The (Hf_Al–Si_Al) defect complex in alpha-alumina [#167] (charge +1, spin 1/2, about C3 symmetry, nucleus: Al with 6 O at 1.80 to 2.10 Å, 2.94 Å from the atom with the most spin, mean of 3 alike) was studied in r²SCAN on HSE06 geometries (remark: this charge is never the stable one; the isotropic part lacks core polarization), where its isotropic hyperfine parameter a for ²⁷Al equals -2.98 MHz and its ²⁷Al anisotropic hyperfine constant b (A∥ = a + 2b) equals 0.58 MHz. Within HSE06, Fe_Al in w-aluminum nitride (charge 0, spin 5/2, about C3v symmetry, nucleus: Al with 4 N at 1.88 to 1.90 Å, 3.09 Å from the atom with the most spin, mean of 3 alike) (remark: the isotropic part lacks core polarization) is found to have an isotropic hyperfine parameter a for ²⁷Al of 1.66 MHz and a ²⁷Al anisotropic hyperfine constant b (A∥ = a + 2b) of 0.69 MHz.